Computed values

At the r²SCAN+U+rVV10 level, the (111) face of double perovskite Ba$_{2}$NiMoO$_{6}$ (remark: about 1.4 eV more on a face of like energy) shows a χ (semilocal DFT) of 2.17 eV and a semilocal IP of 4.91 eV.
At the r²SCAN+rVV10 level, the (001) surface of Zn2GeSiN4 (P21) shows a χ (semilocal DFT) of 3.34 eV and a semilocal IP of 6.51 eV.
According to r²SCAN+rVV10, the (100) face of RaSr$_{3}$Zr$_{4}$O$_{12}$ (I4mm, No. 107) (remark: from the mean of two faces 1.4 eV apart; the crystal distorts in a learned potential) has a χ (semilocal DFT) of 1.06 eV and a semilocal IP of 4.89 eV.
According to r²SCAN+rVV10, the (10-11) face of Li$_{7}$Ti$_{7}$Nb$_{5}$O$_{30}$ (P3, No. 143) has a χ (semilocal DFT) of 4.39 eV and a semilocal IP of 7.38 eV.
At the r²SCAN level, the (001) surface of BaLa2O4 (Pnma) shows a χ (semilocal DFT) of 1.19 eV and a semilocal IP of 4.78 eV.
According to r²SCAN+rVV10, the (11-20) face of InGaAsP (R3m, No. 160) has a χ (semilocal DFT) of 4.53 eV and a semilocal IP of 4.88 eV.
At the r²SCAN+rVV10 level, the (001) face of AgIn$_{3}$As$_{2}$Se$_{2}$ (P-4m2, No. 115) shows a χ (semilocal DFT) of 5.09 eV and a semilocal IP of 5.23 eV.
At the r²SCAN+rVV10 level, the (0001) face of Mg$_{2}$Ga$_{2}$Te$_{5}$ (P-3m1, No. 164) shows a χ (semilocal DFT) of 4.08 eV and a semilocal IP of 4.59 eV.
According to r²SCAN+rVV10, the (110) face of pyrochlore yttrium dititanate (Fd-3m, No. 227) has a χ (semilocal DFT) of 3.02 eV and a semilocal IP of 6.32 eV.
At the r²SCAN+rVV10 level, the (111) face of KAgTeS$_{3}$ (P2$_{1}$/c, No. 14) shows a χ (semilocal DFT) of 3.22 eV and a semilocal IP of 5.26 eV.
At the r²SCAN+rVV10 level, the (010) surface of Li2In2SiSe6 (Cc) shows a χ (semilocal DFT) of 4.50 eV and a semilocal IP of 6.45 eV.
According to r²SCAN+rVV10, the (010) face of PtGeSe (Pca2$_{1}$, No. 29) has a χ (semilocal DFT) of 4.95 eV and a semilocal IP of 5.75 eV.
According to r²SCAN+rVV10, the (001) face of layered perovskite lanthanum dititanate (P2$_{1}$, No. 4) has a χ (semilocal DFT) of 3.62 eV and a semilocal IP of 6.91 eV.
At the r²SCAN level, the (001) face of RaSm$_{2}$W$_{4}$O$_{16}$ (C2/c, No. 15) (remark: 4f levels left out) shows a χ (semilocal DFT) of 1.76 eV and a semilocal IP of 6.18 eV.
According to r²SCAN+rVV10, the (10-12) face of BaSr$_{2}$O$_{3}$ (P-3m1, No. 164) has a χ (semilocal DFT) of 0.76 eV and a semilocal IP of 3.87 eV.
According to r²SCAN+rVV10, the (001) face of barium digermanate (BaGe$_{2}$O$_{5}$) (Cmce, No. 64) has a χ (semilocal DFT) of 2.24 eV and a semilocal IP of 5.05 eV.
At the r²SCAN+rVV10 level, the (0001) surface of Bi4GeTe7 (P-3m1) shows a χ (semilocal DFT) of 4.23 eV and a semilocal IP of 4.78 eV.
According to r²SCAN+rVV10, the (01-12) face of ZnPdF$_{6}$ (R-3, No. 148) has a χ (semilocal DFT) of 7.46 eV and a semilocal IP of 9.66 eV.
At the r²SCAN+rVV10 level, the (001) face of Ca$_{4}$Bi$_{2}$O (I4/mmm, No. 139) shows a χ (semilocal DFT) of 2.76 eV and a semilocal IP of 3.91 eV.
At the r²SCAN+rVV10 level, the (010) face of brownmillerite Sr$_{2}$In$_{2}$O$_{5}$ (Ima2, No. 46) (remark: about 1.2 eV less on a face of like energy) shows a χ (semilocal DFT) of 4.28 eV and a semilocal IP of 5.70 eV.
According to r²SCAN+rVV10, the (010) face of CaNb$_{2}$O$_{4}$ (Pbcm, No. 57) has a χ (semilocal DFT) of 0.58 eV and a semilocal IP of 2.08 eV.
According to r²SCAN+rVV10, the (0001) surface of Bi2GeTe4 (R-3m) has a χ (semilocal DFT) of 4.26 eV and a semilocal IP of 4.87 eV.
According to r²SCAN+rVV10, the (001) face of Ga$_{3}$AlN$_{4}$ (Pm, No. 6) has a χ (semilocal DFT) of 3.21 eV and a semilocal IP of 6.10 eV.
At the r²SCAN level, the (110) face of zinc blende magnesium sulfide shows a χ (semilocal DFT) of 2.65 eV and a semilocal IP of 6.82 eV.
At the r²SCAN+rVV10 level, the (001) face of NaHoO$_{2}$ (C2/c, No. 15) (remark: 4f levels left out) shows a χ (semilocal DFT) of 0.03 eV and a semilocal IP of 5.02 eV.
At the r²SCAN+rVV10 level, the (10-10) surface of K2Ca2Si2O7 (P-31m) (remark: about 0.8 eV more on a face of like energy) shows a χ (semilocal DFT) of -1.39 eV and a semilocal IP of 4.23 eV.
According to r²SCAN+rVV10, the (0001) surface of HgP (R-3m) has a χ (semilocal DFT) of 4.62 eV and a semilocal IP of 5.03 eV.
According to r²SCAN+U+rVV10, the (110) face of SrLaFeTiO$_{6}$ (F-43m, No. 216) (remark: a learned potential puts a cut that couldn't be used 0.19 J/m² lower; the crystal distorts in a learned potential) has a χ (semilocal DFT) of 3.89 eV and a semilocal IP of 6.37 eV.
At the r²SCAN+rVV10 level, the (211) face of pyrochlore praseodymium stannate (remark: a learned potential puts a cut that couldn't be used 0.40 J/m² lower; 4f levels left out) shows a χ (semilocal DFT) of 2.82 eV and a semilocal IP of 6.34 eV.
At the r²SCAN+rVV10 level, the (111) face of Ba$_{2}$LaNbO$_{6}$ (C2/m, No. 12) shows a χ (semilocal DFT) of 2.01 eV and a semilocal IP of 5.61 eV.
At the r²SCAN level, the (131) face of CaMg$_{5}$O$_{6}$ (C2/m, No. 12) shows a χ (semilocal DFT) of -0.33 eV and a semilocal IP of 5.04 eV.
At the r²SCAN+rVV10 level, the (001) face of Cs$_{2}$CuNbSe$_{4}$ (Fddd, No. 70) shows a χ (semilocal DFT) of 2.49 eV and a semilocal IP of 4.37 eV.